First-principles data

beta-Li2TiO3 [C2/c], (101) surface, ending in Li2TiO3 over Li2TiO3 by DFT (r2SCAN) => surface energy 0.87 J/m2
Cs₃AsSe₄ [Pnma], (0 1 1) facet, outermost layer half a plane of Se, subsurface Se by r2SCAN+rVV10 => outer atoms move out from slab middle (Se) 0.10 Å
BaCaGeS₄ [P2₁/m], (0 0 1) facet, outermost layer Ba, subsurface S by r2SCAN+rVV10 => surface energy 0.56 J/m2
InAl3P4 [P-43m], interstitial Al, in the growth that favours it most by r2SCAN with HSE06 band edges (remark: further charges may be stable) => formation energy with Fermi level in mid gap 3.29 eV